Simulation summary

HSE06-D3(BJ)//r²SCAN+rVV10 gives the reaction La-O-H* + Zr(NMe2)4 → La-O-Zr(NMe2)3* + HNMe2 (next cycle's ligand exchange; following O-H* + LaCp3 → O-La(C5H5)2* + CpH and then O-La(C5H5)2* + H2O → O-La(C5H5)(OH)* + CpH and then O-La(C5H5)(OH)* + H2O → O-La(OH)2* + CpH; the grafted La is bonded to two O and two OH of the surface) on α-cristobalite SiO2(101) with 4.9 single silanols per nm² (1.63 nm² cell) (remark: r2SCAN+rVV10 missed its lab check on barriers; a barrierless path may exist; a lower path may exist; the starting surface has a lower form) a ΔETS (vs. separated reactants) of -1.71 eV, an activation barrier for the reverse reaction, starting from the adsorbed products of 1.21 eV and an overall barrier Eb (biggest climb from any state to a downstream state, up to and including desorption) of 1.00 eV.
r²SCAN on r²SCAN+rVV10 geometries gives the reaction Ca-O + NH3 → Ca-NH2 + H-O of one molecule with one Ca-O bond in amorphous CaMgSi2O6 (at one 2.36 Å bond picked as typical, with the attacked Ca bonded to 6 O, and the leaving O to 1 Si, 1 Mg and 1 Ca at angles of 104° and 129° to the bond) (remark: barely checked against measurements; a learned potential made the glass; other bonds change too; probably about 0.2 eV too low, to judge by coupled cluster on molecules; the search is unsure in glasses with a metal; the attacked bond doesn't fully break) a barrier height ΔE‡ relative to the infinitely separated molecule and glass of 2.23 eV.
PBE0-D3(BJ) on r²SCAN+rVV10 geometries predicts that the reaction Si-O + HBr → Si-Br + H-O of one molecule with one Si-O bond in amorphous SiOₓ with x = 1.75 (modelled as Si40O70) (at one 1.64 Å bond picked for a low product, with the attacked Si bonded to 4 O, and the leaving O to 2 Si at an angle of 128° to the bond) (remark: barely checked against measurements; the glass is a bond-switching model; other bonds change too; probably about 0.2 eV too low, to judge by coupled cluster on molecules; a higher saddle may lie on the way) has a barrier height ΔE‡ relative to the infinitely separated molecule and glass of 2.52 eV and a barrier to reaction from the molecule's energetically most favourable state beside the bond of 2.66 eV.
r²SCAN+rVV10 gives the etch step (*N)2(*NH)Si(CH3) + HCl(g) → (*N)2(*NH)SiCl + CH4(g) (HCl replacing CH3) on β-Si3N4(0001) with a mixed termination of 6.0 NH2 nm⁻² and 6.0 NH nm⁻² (1.50 nm² supercell) (remark: this method missed its lab check on barriers; a higher saddle may lie on the way; the saddle may be that of another motion) a ΔETS vs. isolated reactants of 0.94 eV and an Ea,rev (from adsorbed products) of 2.37 eV.